Simulation summary

gaseous SnH2Et2, name: diethyldihydridotin by ωB97M-V//ωB97X-D3(BJ) (remark: not checked against measurements) => vertical IE 9.42 eV, first adiabatic ionization energy 8.51 eV
rhodium (space group #225), B-steps, running along a close-packed direction with triangular microfacets, on the (111) surface, unreconstructed monolayer-high step modeled by a (553) vicinal slab with 10.0 Å terraces, at the Rh site having 11 neighbors within a radius of 3.20 Å by PBEsol => outward relaxation perpendicular to the vicinal surface relative to the bulk-terminated position 0.04 angstrom, average bond length change relative to bulk -0.2 %, ε$_d$ − E$_F$ (occupied states only) -2.92 eV
the gas-phase oxidative addition Ru(C6H6) + CH3OH → RuH(C6H6)(CH3O) by transition-state theory with Eckart tunneling on r²SCAN-D4//ωB97X-D3(BJ) (ωB97X-V for some structures) (remark: the same calculation in ωB97M-V missed its lab check on rates; needs a change of spin, so may be far slower; may be far slower at low pressure) => log₁₀ k$_∞$ at 100 °C (singlet PES, k$_∞$ in cm³ molec⁻¹ s⁻¹) -10.6, log₁₀ k$_∞$ at 200 °C (singlet PES, k$_∞$ in cm³ molec⁻¹ s⁻¹) -11.5, log₁₀ k$_∞$ at 300 °C (singlet PES, k$_∞$ in cm³ molec⁻¹ s⁻¹) -12.0, log₁₀ k$_∞$ at 400 °C (singlet PES, k$_∞$ in cm³ molec⁻¹ s⁻¹) -12.3
rhodium silicide (space group #62), isolated [001] wire in vacuum, 0.47 nm in diameter,, periodic Rh$_4$Si$_4$ cell of 8 atoms, current parallel to the wire, at 300 K by r2SCAN (remark: not checked against measurements; partly reconstructed from the ideal cut) => ballistic conductance for a Fermi level shift of -0.2 eV 1.75 G₀, ballistic conductance for a Fermi level shift of -0.1 eV 0.286 G₀, ballistic conductance for a Fermi level shift of +0.1 eV 0.304 G₀, ballistic conductance for a Fermi level shift of +0.2 eV 1.73 G₀
β-silicon nitride, N-site vacancy paired with H at an interstitial site, charge -2, Cs symmetry, local vibrational mode: the only one, mainly a stretch of Si-H by r2SCAN => harmonic wavenumber ν̃ 1885 cm⁻¹, harmonic vibrational frequency of the deuterated defect (H → D) 1353 cm⁻¹, harmonic wavenumber for ²⁸Si → ³⁰Si substitution at a site 1.54 Å from the H atom of the defect 1884 cm⁻¹
slab model of the orthorhombic Pca21 Hf$_{0.5}$Zr$_{0.5}$O$_2$ (011) surface (free-standing, 8 cation layers), spontaneous polarization along c, Hf and Zr on alternating atomic planes, positive surface decorated with F⁻ and negative surface with H⁺, each at 1 per 37 Å² by r²SCAN+rVV10 (remark: not checked against measurements) => surface energy σ (mean of both faces, relative to the crystal and free HF at 0 K) 1.3 J/m^2, energy with respect to the bulk monoclinic (P21/c) phase and isolated HF at 0 K 410.1 meV per cation, parent bulk phase energy with the monoclinic (P21/c) bulk set to zero 38.7 meV per cation
bare NiSi(010), in the setting Pnma, whose b is the shortest axis, C atom (in C4F5; bonded to 2 F and C) of reacted hexafluorobutadiene (split into C4F5 (on Ni and Si) and F (on Si)), coverage 0.89 per nm² by RPBE ΔSCF on r²SCAN+rVV10 geometries (remark: not checked against measurements; the thin slab distorts; the surface is metastable, as it has a lower form; other products may be lower) => C 1s CLS (reference: C bonded to 2 F and C in C$_4$F$_6$ gas, adsorbate-free surface WF added) -3.96 eV
*SiHI$_3$ → *SiHI$_2$ + *I on NbSi$_2$(10$\bar{1}$2) (Si-terminated) by harmonic transition-state theory on r²SCAN+rVV10//rev-vdW-DF2 (remark: the same calculation in rev-vdW-DF2 missed its lab check on barriers; an adsorbate has partly split; the barrier may be too low, as DFT didn't follow the whole path) => log10 of the forward rate constant in s⁻¹ at 200 °C 12.2, log10 of the forward rate constant in s⁻¹ at 300 °C 12.3, log10 of the forward rate constant in s⁻¹ at 400 °C 12.3
bare molybdenum(110), tetrakis(dimethylamido)hafnium adsorbed on a full inhibitor layer of butylphosphonic acid (bound by BuPO3H2 → PC4H10O3* + ½ H2; 5.9 per nm²), 1.54 nm² surface unit cell by rev-vdW-DF2//r²SCAN+rVV10 (remark: not checked against measurements) => molecular E$_{ads}$, negative for exothermic adsorption -0.48 eV
the gas-phase reaction Rh(hfac)(cod) → Rh(hfac) + cod, cod: 1,5-cyclooctadiene, hfac: hexafluoroacetylacetonato by a collision-limit estimate on r²SCAN-D4//PBE0-D3(BJ) (remark: not checked against measurements; the functionals disagree widely; a ground state's spin is unsure) => log10 of the upper limit to the high-pressure-limit rate constant (s⁻¹) at 200 °C -23.3, log10 of the upper limit to the high-pressure-limit rate constant (s⁻¹) at 300 °C -15.4, log10 of the upper limit to the high-pressure-limit rate constant (s⁻¹) at 400 °C -9.9
gas-phase dissociative ionization e⁻ + IrCp(C2Me2) → Ir(C2Me2)⁺ + Cp + 2 e⁻, C2Me2: 2-butyne by ωB97M-V//ωB97X-D3(BJ) (remark: not checked against measurements; a ground state's spin is unsure) => thermochemical threshold E$_{th}$(0 K) 11.81 eV
gas-phase dissociation AlMe2(O2CH) → AlMe(O2CH) + CH3 by B2GP-PLYP-D3(BJ)//ωB97X-D3(BJ) (remark: not checked against measurements) => BDE at 0 K 3.63 eV